Calculated properties

PBEsol+DMFT at 600 K, paramagnetic predicts that PbRuO3 in Imma, No. 74 (double counting: following, kelvin: 600) has a band gap of the paramagnetic state from DMFT of 0.0 eV, an effective mass enhancement from dynamical mean-field theory of 2.1, a Sommerfeld coefficient γ per formula unit from DMFT of 27.1 mJ/(mol K²), a DMFT long-time local moment along one axis in the paramagnetic state, maximum over sites of 1.0 μB and a maximum instantaneous local moment along a single axis (DMFT) of 1.75 μB.

PBEsol+DMFT at 600 K with a fixed double counting, paramagnetic predicts that Mn2Ir in Pnma, No. 62 (double counting: fixed, kelvin: 600) has a band gap of the paramagnetic state from DMFT of 0.0 eV, a DMFT long-time local moment along one axis in the paramagnetic state, maximum over sites of 3.4 μB and a maximum instantaneous local moment along a single axis (DMFT) of 3.64 μB.